| Formula | Symmetry | Method | Theoretical VBM–CBM gap [eV] | lab value |
|---|---|---|---|---|
| Ta3VS6 | P6322, no. 182 | r2SCAN+rVV10 | 0.00 | band gap 0 eV (metallic, no gap) |